DFT results

We ran TM on tetragonal Na$_{2}$SeCl$_{2}$Br$_{4}$ in I4/m, #87 and found that its calculated band gap is 2.17 eV.